When the reaction Ru(PhEt)(chd)* + O* → Ru(chd)* + cyclo[C(CH2CH3)(O)CHCHCHCHCH]* on Ru(0001) precovered with 7.5 O per nm² (1.59 nm² cell, PhEt: ethylbenzene, chd: 1,3-cyclohexadiene) is calculated with r2SCAN+rVV10//rev-vdW-DF2 (remark: the same calculation in rev-vdW-DF2 missed its lab check on clean surfaces' barriers; only an estimate, as no saddle converged), the transition-state energy relative to the separately adsorbed reactants is 2.36 eV.
We ran rev-vdW-DF2 on the reaction Ni(CH2CHCH2)(Cp)* + H* → Ni(Cp)* + CH3CHCH2* on Si-terminated NiSi2(111) (remark: this method missed its lab check; only an estimate, as no saddle converged) and found that its transition-state energy relative to the separately adsorbed reactants is 1.40 eV.
When the NH₃* + I* → NH₂* + HI* step on the (100) surface of TiN with mixed N/Ti termination is calculated with RPBE//rev-vdW-DF2 (remark: a lower minimum lies just before the saddle), the transition-state energy relative to the separately adsorbed reactants is 2.04 eV.
We ran RPBE//rev-vdW-DF2 on the conversion of adsorbed CH₃C(C)CH₃ and adsorbed oxygen into adsorbed CH₃C(C)CH₂ and adsorbed OH on Mo(110) and found that its transition-state energy relative to the separately adsorbed reactants is 1.27 eV.
We ran r2SCAN+rVV10//rev-vdW-DF2 on the elementary step cyclo[C(O)CH₂CHCHCHCHCH₂CH]* + O* -> cyclo[C(O)CH₂CHCHCHCHCHCH]* + OH* on the Cu(111) surface (remark: the same calculation in rev-vdW-DF2 missed its lab check) and found that its transition-state energy relative to the separately adsorbed reactants is 0.51 eV.
When the conversion of adsorbed CH₂CHCH and adsorbed oxygen into adsorbed CHCHCH and adsorbed OH on Rh(211) is calculated with RPBE//rev-vdW-DF2, the transition-state energy relative to the separately adsorbed reactants is 1.43 eV.
When the reaction Ti(N(CH3)2)* + H* → Ti* + HN(CH3)2* on Si/Ti-terminated C54-TiSi2(131) (axes a < b < c) is calculated with r2SCAN+rVV10//rev-vdW-DF2 (remark: the same calculation in rev-vdW-DF2 missed its lab check), the transition-state energy relative to the separately adsorbed reactants is 1.29 eV.
When the reaction IrHCl2* + H* → IrCl2* + H2* on Ir(111) is calculated with RPBE//rev-vdW-DF2 (remark: only an estimate, as no saddle converged), the transition-state energy relative to the separately adsorbed reactants is 1.22 eV.
We ran optB88-vdW//rev-vdW-DF2 on the conversion of adsorbed Al(C₂H₅)₃Cl and adsorbed TiCl₃ into adsorbed Al(C₂H₅)₂Cl and adsorbed Ti(C₂H₅)Cl₃ on Al-terminated Al₃Ti(110) (remark: the same calculation in rev-vdW-DF2 missed its lab check) and found that its transition-state energy relative to the separately adsorbed reactants is 0.32 eV.
When the reaction of adsorbed Ta(CH₃)₃Cl₂ with adsorbed H to form adsorbed Ta(CH₃)₂Cl₂ and CH₄ on the N-terminated (101̄1) surface of ε-TaN is calculated with r2SCAN+rVV10//rev-vdW-DF2 (remark: the same calculation in rev-vdW-DF2 missed its lab check; a lower path, on which other bonds change too, may exist; a much lower path may exist), the transition-state energy relative to the separately adsorbed reactants is 1.81 eV.
When the conversion of adsorbed CoCl₂ and adsorbed silicon into adsorbed CoCl and adsorbed SiCl on Co(0001) is calculated with optB88-vdW//rev-vdW-DF2 (remark: the same calculation in rev-vdW-DF2 missed its lab check; the saddle is only one stage's, and another may be higher; DFT didn't follow the whole path), the transition-state energy relative to the separately adsorbed reactants is 0.41 eV.
We ran optB88-vdW//rev-vdW-DF2 on the reaction Ti(CH3CH(CH2)CH3)CpCl2* + H* → TiCpCl2* + CH3CH(CH3)CH3* on Al-terminated γ-TiAl(110) (remark: the same calculation in rev-vdW-DF2 missed its lab check; the barrier may be far too high, as the path may not begin at the reactant's lowest pose) and found that its transition-state energy relative to the separately adsorbed reactants is 1.32 eV.